{"formula": "Sc3Rh", "sg": "Pnma, No. 62", "xc": "DFT-r2SCAN", "formation enthalpy [eV per atom]": -0.6}
{"formula": "CuZnBi", "sg": "Cmcm, No. 63", "case": "2D sheet, 1 ML", "xc": "r²SCAN+D3(BJ)", "formation enthalpy [eV per atom]": 0.1}
{"formula": "MnCo4Ga5", "sg": "P4/mmm", "case": "(110) surface, 4.0 Å film", "xc": "DFT-HSE06", "remark": "doubtful", "WF [eV]": 4.3}
{"formula": "ordered BaMg2In1.5Ga0.5", "sg": "P-4m2, No. 115", "case": "neutral V_Mg (site 2 of 3), pure-element reservoirs, 30-atom supercell", "xc": "r²SCAN+SOC", "remark": "doubtful: it includes the strain energy of another functional's geometry", "E_form [eV]": 1.4}